DFT results

crystal & symmetry & functional & result \\
\hline
Ta2Nb3Au & P4/mmm & r2SCAN & resistivity times mean free path along worst axis 15.2 ×10⁻¹⁶ Ω m² \\
Cu4 Ni2 Pd3 & #12 & r2SCAN & resistivity times mean free path along worst axis 16.7 ×10⁻¹⁶ Ω m² \\
Au1 Nb6 Pd5 & #71 & r2SCAN & resistivity times mean free path along worst axis 9.77 ×10⁻¹⁶ Ω m² \\
La1 Rh5 Sn2 & #71 & r2SCAN & resistivity times mean free path along worst axis 21.9 ×10⁻¹⁶ Ω m² \\
B1 Fe4 Lu1 & #191 & r2SCAN & resistivity times mean free path along worst axis 23.3 ×10⁻¹⁶ Ω m²; spin polarisation of current 59 % \\
Ba5 N5 P1 & #12 & r2SCAN & resistivity times mean free path along worst axis 618 ×10⁻¹⁶ Ω m²; spin polarisation of current 92 % \\
Ga12 Ti1 Y3 & #123 & r2SCAN & resistivity times mean free path along worst axis 17.3 ×10⁻¹⁶ Ω m² \\
Ag3 Ba2 Ga4 Mg1 & #115 & r2SCAN & resistivity times mean free path along worst axis 35.0 ×10⁻¹⁶ Ω m² \\
LaCu2ZnAl & I-4m2 & r2SCAN & resistivity times mean free path along worst axis 14.7 ×10⁻¹⁶ Ω m² \\
YScMgRu & P4mm & r2SCAN & resistivity times mean free path along worst axis 26.4 ×10⁻¹⁶ Ω m² \\
Cu2 P3 Y2 & #12 & r2SCAN & resistivity times mean free path along worst axis 357 ×10⁻¹⁶ Ω m² \\
Cr2 Te3 & #163 & r2SCAN & resistivity times mean free path along worst axis 74.7 ×10⁻¹⁶ Ω m²; spin polarisation of current 54 % \\